Computed values

P63/mmc Ti2AlC(0001) on P4mm PbTiO3(100) by r2SCAN+rVV10 -> shortest distance across 1.99 Å, interface dipole 1.41 eV
P63/m Ti3Se4(10-10) on Fm-3m HfO2(110) by r2SCAN+rVV10 -> shortest distance across 1.99 Å, interface dipole 1.10 eV
Pm-3m YPt3(110) on P-4m2 AlGaAs2(100) [zincblende (110)] by r2SCAN+rVV10 -> shortest distance across 2.35 Å, interface dipole 0.43 eV
Ni2B(101) on a HfSe2(0001) substrate by r2SCAN+rVV10 -> shortest distance across 2.29 Å, interface dipole -0.10 eV
TaNi2(110) on an AlP(110) substrate by r2SCAN+rVV10 -> shortest distance across 2.31 Å, interface dipole 0.18 eV
WN(0001) on a CaCrO4(100) substrate by r2SCAN+rVV10 -> shortest distance across 1.92 Å, interface dipole -0.33 eV
PdAs2(100) on a monoclinic Ga2O3(100) substrate by r2SCAN+rVV10 -> shortest distance across 1.98 Å, interface dipole 0.60 eV
Cs(100) on an InP(110) substrate by r2SCAN+rVV10 -> shortest distance across 3.37 Å, interface dipole -2.18 eV